First-principles data

| Formula | Symmetry | System | Functional | Remark | Result |
|---|---|---|---|---|---|
| α-quartz silicon(IV) oxide | - | complex of an oxygen monovacancy and sulfur on the oxygen site, defect charge of 0 | r2SCAN | such values missed their lab check; the frozen core may make Si's shifts 10 to 20% too large | Si 2p binding energy shift relative to defect-free bulk in the initial-state approximation (single atom 1.3 Å from the defect centre) -0.25 eV; Si 2p binding energy shift relative to defect-free bulk in the initial-state approximation (single atom 2.5 Å from the defect centre) -0.20 eV; Si 2p binding energy shift relative to defect-free bulk in the initial-state approximation (single atom 3.2 Å from the defect centre) 0.15 eV; Si 2p binding energy shift relative to defect-free bulk in the initial-state approximation (single atom 4.4 Å from the defect centre) 0.11 eV |
| diamond cubic Si | Fd-3m | Te on Si's site next to interstitial Cl, charge +1 | r2SCAN | such values missed their lab check; one k-point can split like atoms by about 0.3 eV; the frozen core may make Si's shifts 10 to 20% too large | mean initial-state Si 2p binding energy shift of 3 atoms at 4.1 Å from the defect centre, relative to the pristine crystal 0.39 eV; mean initial-state Si 2p binding energy shift of 2 atoms at 4.2 Å from the defect centre, relative to the pristine crystal 0.23 eV; mean initial-state Si 2p binding energy shift of 2 atoms at 4.4 Å from the defect centre, relative to the pristine crystal 0.33 eV; Si 2p binding energy shift relative to defect-free bulk in the initial-state approximation (single atom 4.5 Å from the defect centre) 0.33 eV; Si 2p binding energy shift relative to defect-free bulk in the initial-state approximation (single atom 4.6 Å from the defect centre) 0.33 eV |
| beta-Si3N4 | P63/m | B on Si's site next to Si on N's site, charge +2, on the N site with 3 Si at 1.73 Å | r2SCAN | such values missed their lab check; the frozen core may make Si's shifts 10 to 20% too large | Si 2p binding energy shift relative to defect-free bulk in the initial-state approximation (single atom 3.2 Å from the defect centre) 0.99 eV; initial-state Si 2p ΔBE referenced to the defect-free host (1 atom, distance to defect center 3.4 Å, algebraic minimum over 2 nonequivalent sites at that distance) 0.81 eV; initial-state Si 2p core-level binding energy shift relative to the pristine crystal for an atom 3.4 Å from the defect center (higher value of 2 inequivalent site types at that distance) 0.93 eV; initial-state Si 2p ΔBE referenced to the defect-free host (1 atom, distance to defect center 3.8 Å, algebraic minimum over 2 nonequivalent sites at that distance) 1.33 eV; initial-state Si 2p core-level binding energy shift relative to the pristine crystal for an atom 3.8 Å from the defect center (higher value of 2 inequivalent site types at that distance) 1.41 eV |
| 4H-carborundum | - | complex of the carbon self-interstitial and phosphorus on the carbon site, polytype 4H, defect charge +1, C position with 4-fold Si coordination at 1.89 Å | r2SCAN | such values missed their lab check; the frozen core may make Si's shifts 10 to 20% too large | Si 2p binding energy shift relative to defect-free bulk in the initial-state approximation (single atom 3.4 Å from the defect centre) 0.19 eV; Si 2p binding energy shift relative to defect-free bulk in the initial-state approximation (single atom 3.6 Å from the defect centre) 0.06 eV |
| hafnium(IV) silicate (HfSiO4) | I4_1/amd | silicon monovacancy, defect charge of -4 | r2SCAN | such values missed their lab check; the frozen core may make Si's shifts 10 to 20% too large | Si 2p binding energy shift relative to defect-free bulk in the initial-state approximation (single atom 0.0 Å from the defect centre) -0.76 eV |
| disilicon dinitride oxide (Si2N2O) | Cmc2_1 | complex of oxygen on the nitrogen site and nitrogen on the oxygen site, defect charge of -2 | r2SCAN | such values missed their lab check; the frozen core may make Si's shifts 10 to 20% too large | Si 2p binding energy shift relative to defect-free bulk in the initial-state approximation (single atom 1.3 Å from the defect centre) -1.84 eV; Si 2p binding energy shift relative to defect-free bulk in the initial-state approximation (single atom 1.7 Å from the defect centre) -1.65 eV; Si 2p binding energy shift relative to defect-free bulk in the initial-state approximation (single atom 2.4 Å from the defect centre) -1.61 eV; Si 2p binding energy shift relative to defect-free bulk in the initial-state approximation (single atom 2.8 Å from the defect centre) -1.33 eV; Si 2p binding energy shift relative to defect-free bulk in the initial-state approximation (single atom 3.2 Å from the defect centre) -1.30 eV; Si 2p binding energy shift relative to defect-free bulk in the initial-state approximation (single atom 3.4 Å from the defect centre) -1.06 eV |